DFT results

According to r2SCAN, a Zn atom (bonded to 5 O; 2.78 Å from the defect) at interstitial H (charge -1; as a hydroxyl; nearest metals Ga at 2.3 Å, Ga at 2.5 Å, Zn at 2.8 Å, In at 2.9 Å and In at 3.0 Å) in InGaZnO₄ with an amorphous structure (remark: such values missed their lab check; a learned potential made the glass; it may ionize in a larger cell; metals trap two of the electrons, and in HSE06 such forms are almost never as stable as charge +1; includes a lasting rearrangement of the glass) has a ⁶⁷Zn NMR quadrupolar coupling parameter C_Q of -28.0 MHz and an asymmetry parameter of the nuclear quadrupole interaction of 0.53. According to PBEsol on r2SCAN+rVV10 geometries, a freestanding ZrO₂ membrane with (-111) faces and 6 cation layers, derived from the monoclinic P21/c polymorph (bare, doped with 1 Ge for Zr per 44 Å² cell, dopants in the outermost cation layer) (remark: not checked against measurements) has a reaction energy for Ge doping that consumes rutile GeO₂ and yields monoclinic ZrO₂ of 0.502 eV per Ge and a change in the vacuum level difference across the slab relative to the undoped slab (surface closer to the dopants minus surface farther away) of -0.11 eV. According to r2SCAN+rVV10, the reaction O(surface) + 2 HF(g) → 2 F(surface) + H2O(g) on low-quartz SiO₂(0001), initially bare with surface Si-O-Si linkages, after 7.0 O per square nanometer are each substituted with 2 F (1.44 nm² slab cell) (remark: not checked against measurements; a rebuilt layer, which a real surface needn't reach) has an avg. reaction energy, zero to current coverage of -1.41 eV and an incremental reaction energy, averaged from 4.9 per nm² up to this coverage of -0.82 eV. According to r2SCAN+rVV10, HCl adsorbate on a bare β-Si₃N₄(0001) slab (undissociated, 0.67 molecules/nm²) (remark: the surface is metastable, as it has a lower form; at best metastable, as a reacted form is lower in r2SCAN+rVV10) has a total Bader charge summed over the adsorbate atoms, net of nuclear charge of 0.02 e and an adsorbate-induced shift of the vacuum level of -0.59 eV.